Computed values

| Compound | Symmetry | Method | Remark | Result |
|---|---|---|---|---|
| Sn₅SSe₂Te₂ | R3̄m, no. 166 | PET-OMat-S (machine-learned potential) | without LO-TO splitting | highest-frequency Γ mode without LO–TO splitting 191 cm-1 |
| Fe₂CoMn₂Ni | P4mm, no. 99 | r²SCAN | - | electronic density of states near the Fermi level (within about 0.2 eV) 0.606 states/eV per atom; spin polarization P close to the Fermi level -50.87 %; maximum spin magnetic moment on a single atom 3.636 μB |